DFT results

tetragonal SrMnSb₂ [P4/nmm, tetragonal], (100) surface plane, 4.4 Å film / PBEsol+DMFT (remark: not the ground state) / largest screened d-shell local moment in the paramagnetic phase 3.709 Bohr magnetons / max. instantaneous d moment 3.817 Bohr magnetons
monoclinic CrWN₂ [Cm, monoclinic], molybdenum substituting for tungsten, 1 in 8 / DFT (PBEsol) / lattice parameter along the a axis 4.909 Å / unit-cell edge length b 2.875 Å / c lattice constant 5.500 Å / ⟨d⟩ from the doped site to its 6 NNs 2.138 Å / ΔV_atom/V_atom -0.177 %
monoclinic Sr₃Au₄Al₂ [C2/m, monoclinic] / DFT (r2SCAN) / DOS within ~0.4 eV of EF 0.517 states/eV per atom
tetragonal Sc₃As₂Te [I4/mmm, tetragonal], neutral tellurium-on-arsenic antisite, 30-atom cell / DFT (PBEsol) / DOS within ~0.4 eV of EF 0.378 states/eV per atom
orthorhombic Zr₃TiFe₂As₃ [Amm2, orthorhombic] / PET-OMat-S (machine-learned potential) / bulk modulus B0 140 GPa
orthorhombic Hf₄Fe₄Ir₂Rh₂Al₃In [Fmm2, orthorhombic] / PET-OMat-S (machine-learned potential) / shear sound speed (polycrystalline) 2.810 km/s / θD from elastic constants 377.9 K
trigonal Co₂Ni₂Cu [P-3m1, trigonal], (10-10) surface plane, 6.4 Å film / optPBE-vdW / DOS within ~0.2 eV of EF 1.194 states/eV per atom / spin polarization near the Fermi level -72.39 % / maximum site-projected spin moment 1.880 Bohr magnetons
orthorhombic AuBiTe₃ [Cmc2₁, orthorhombic] / DFT (PBEsol) / formation enthalpy -0.02 eV/atom
trigonal Hf₂TaS₅Te [P3m1, trigonal], neutral hafnium-on-tantalum antisite, 36-atom cell / vdW-DF3-opt1 (remark: doubtful) / DOS within ~0.4 eV of EF 0.331 states/eV per atom
hexagonal RuSn₈ [P-62m, hexagonal] / HISS / calculated band gap 0.00 eV
cubic Sr₂ZrAlO₆ [Fm-3m, cubic], neutral zirconium-on-strontium antisite, 30-atom cell, from the pure elements / hybrid DFT (HSE06) (remark: doubtful: it includes the strain energy of another functional's geometry) / formation enthalpy -5.45 eV
rhombohedral CdCl₂ [R-3m, rhombohedral], atomically thin sheet, 2 layers / HSE06@PBE / CBM depth below vacuum 3.81 eV
triclinic MgGaAlSe₂Te₂ [P1, triclinic] / r2SCAN+D3(BJ)+SOC (remark: doubtful: it includes the strain energy of another functional's geometry) / formation enthalpy -0.82 eV/atom
trigonal Ni₃AuInBi [P3m1, trigonal], mercury substituting for indium, 1 in 6 / DFT (PBEsol) / substitution energy 0.52 eV
trigonal HfZrC [P3m1, trigonal], (11-20) surface plane, 6.5 Å film / v2-sregTM / work function 3.30 eV
monoclinic Y₆C₂N [C2/m, monoclinic], neutral vacancy on the carbon sublattice, 36-atom cell / DFT-LDA (remark: doubtful: the average over energy may be far from the value at the Fermi level itself, and can even change the other way) / DOS within ~0.4 eV of EF 0.892 states/eV per atom
tetragonal Sn₆SiO₈ [I-4m2, tetragonal], iron substituting for tin, 1 in 12 / DFT (r2SCAN) / calculated largest energy gap near the Fermi level 0.975 eV / calculated energy gap between occupied and unoccupied states 0.975 eV
Sn4S5 [I4/m], (001) surface, 11.1 Å film / hybrid DFT (HSE06) / DOS within ~0.2 eV of EF 0.367 states/eV per atom
hexagonal Sr₅Bi₃ [P6₃/mcm, hexagonal], germanium substituting for bismuth, 1 in 12 / DFT (r2SCAN) / DOS within ~0.4 eV of EF 0.261 states/eV per atom
CdHg6SeTe2S4 [Cm] / DFT (PBEsol) / Hill shear modulus 14.16 GPa / Young's modulus (Voigt–Reuss–Hill average) 38.84 GPa / maximum phonon frequency at Γ (simulation cell) 270.4 1/cm / mixing energy relative to CdHg₆SeTe₆ and CdHg₆SeS₆ in the Imm2 structure 12.74 meV per atom / Hill-averaged Poisson ratio 0.372 / aggregate compressional wave velocity VP 3.039 km/s
tetragonal TiIn₃ [I4/mmm, tetragonal], (100) surface plane, 8.3 Å film / hybrid DFT (HSE06) / DOS within ~0.2 eV of EF 0.700 states/eV per atom
trigonal Rh₂NiZn₃ [P-3m1, trigonal], (10-10) surface plane, 3.6 Å film / BEEF-vdW (remark: doubtful: it includes the strain energy of another functional's geometry) / specific surface energy 1.72 J/m^2
hexagonal BaTlSb [P6₃mc, hexagonal], (10-10) surface plane, 16.7 Å film / DFT (PBEsol) / CBM depth below vacuum 2.81 eV
Rb2PtH6 [Fm-3m], (110) surface, 8.9 Å film / hybrid DFT (HSE06) / slab thickness d between the centres of the outermost atoms 8.217 Å / minimum atomic pair distance r_min 1.625 Å
tetragonal Ba₂Au₄ZnGe₃ [P-4m2, tetragonal], neutral vacancy on the gold sublattice (site 1 of 3), 30-atom cell, from the pure elements / hybrid DFT (HSE06) (remark: doubtful: it includes the strain energy of another functional's geometry) / formation enthalpy 0.86 eV
tetragonal HfTa₄Si₃ [I4/mcm, tetragonal], (100) surface plane, 10.0 Å film / WC / DOS within ~0.2 eV of EF 0.730 states/eV per atom
cubic SrReF₆ [Fm-3m, cubic], (001) surface plane, 13.0 Å film / hybrid DFT (HSE06) / E_vac − E_VBM 6.75 eV
trigonal Mn₂N [P-31m, trigonal] / r2SCAN+rVV10 / DOS within ~0.4 eV of EF 0.478 states/eV per atom / spin polarization near the Fermi level -1.57 % / maximum site-projected spin moment 2.490 Bohr magnetons [expt.: Mn2N (orthorhombic, Pbcn): ordered moment = 1.6 μB (for Mn, 120 K)]
trigonal In₃B₃P₅As [P3m1, trigonal], germanium substituting for indium (site 2 of 3), 1 in 9 / DFT (PBEsol) / DOS within ~0.4 eV of EF 0.221 states/eV per atom
monoclinic Zr₃Cu₄Al₂ [C2/m, monoclinic], (100) surface plane, 8.7 Å film / DFT-LDA (remark: doubtful: it includes the strain energy of another functional's geometry) / specific surface energy 2.04 J/m^2
monoclinic HfZrVTe₆ [Cm, monoclinic] / v2-sregTM / DOS within ~0.4 eV of EF 0.451 states/eV per atom / spin polarization near the Fermi level 48.36 % / maximum site-projected spin moment 1.631 Bohr magnetons
rhombohedral In₃Se₂ [R-3m, rhombohedral], (10-11) surface plane, 7.0 Å film / PET-OMAD-S (machine-learned potential) / specific surface energy 0.52 J/m^2